DFT results

## Te2Zr3 [I4/mmm], ε_biax = +3% in the (001) plane
MS-PBEl results
density of states within about 0.2 eV of the Fermi level: 0.515 states/eV per atom

## PdAu4Ag3 [I4/mmm], +2.4% biaxial strain in the (001) plane, other dimensions held
optB88-vdW results
density of states within about 0.2 eV of the Fermi level: 0.311 states/eV per atom

## GeSeTe, sheet, ε_biax = -1% in plane
PBEsol results
density of states within about 0.2 eV of the Fermi level: 0.652 states/eV per atom
energy relative to the unstrained cell: 2.617 meV/atom
mean in-plane stress, positive in tension: -0.747 N/m

## Au2Pd6V [C2/m], +1.5% [001]/[010] shear strain
HSE06 results
density of states within about 0.2 eV of the Fermi level: 0.376 states/eV per atom
spin polarisation near the Fermi level: 20.41 %
largest spin moment on one atom: 2.044 μB

## Cr2Ga2Se5 [P-3m1]
r²SCAN+rVV10 results
density of states within about 0.2 eV of the Fermi level: 0.329 states/eV per atom
shear modulus (Hill average): 20.61 GPa
Young's modulus (Hill average): 53.28 GPa
elastic constant C11: 92.29 GPa
elastic constant C12: 38.64 GPa
elastic constant C13: 20.13 GPa

## IrCu [Pm-3m]
HSEsol results
density of states within about 0.2 eV of the Fermi level: 0.419 states/eV per atom
spin polarisation near the Fermi level: -21.65 %
largest spin moment on one atom: 0.949 μB

## Hf3Rh2Ru [P4/mmm]
PBEsol+SOC results
density of states within about 0.2 eV of the Fermi level: 0.753 states/eV per atom

## GeSiC2 [R3m], at 4.5 GPa
rev-vdW-DF2 results
density of states within about 0.2 eV of the Fermi level: 0.171 states/eV per atom

## AlPtSr2 [R3m], ε_biax = +2.4% in the (0001) plane, all other strains zero
PBEsol results
density of states within about 0.2 eV of the Fermi level: 0.835 states/eV per atom
mean Fermi velocity: 4.158 10⁵ m/s
energy relative to the unstrained cell: 9.645 meV/atom
mean in-plane stress, positive in tension: 1.837 GPa

## Fe2Ni3Pd3 [Pmmm]
PBEsol results
density of states within about 0.2 eV of the Fermi level: 0.771 states/eV per atom
spin polarisation near the Fermi level: -60.41 %
shear modulus (Hill average): 92.45 GPa
Young's modulus (Hill average): 241.7 GPa
largest spin moment on one atom: 3.121 μB
Poisson's ratio (Hill average): 0.307

## Mo8V [I4/mmm], ε_biax = +2.4% in the (001) plane
r2SCAN results
density of states within about 0.2 eV of the Fermi level: 0.538 states/eV per atom
mean in-plane stress, positive in tension: 11.58 GPa

## Co2Fe4NiPd [P4mm]
LDA (VWN) results
density of states within about 0.2 eV of the Fermi level: 1.011 states/eV per atom
spin polarisation near the Fermi level: -66.98 %
largest spin moment on one atom: 2.756 μB